DFT results

crystal	space group	theory	result
PmAgSb2	P4/nmm	r2SCAN+rVV10	E_f -0.79 eV atom⁻¹
Li15Sn2Si	P6/mmm	DFT (r2SCAN)	crystal density 2.02 g/cc; decomposition energy (negative if stable) 41 meV atom⁻¹; energy of cohesion 2.19 eV atom⁻¹; electronic DOS g(E_F) 0.12 per eV per atom
LiCrBr3	R3c	r2SCAN+rVV10	E_f -1.25 eV atom⁻¹
CeRh2Si2	I4/mmm	DFT (PBE)	net magnetic moment μ 0.12 μ_B/atom